{"formula": "TaPt7", "sg": "Fm-3m", "case": "on the lattice of TaIr7", "xc": "hybrid DFT (HSE06)", "computed band-gap energy [eV]": 0.00}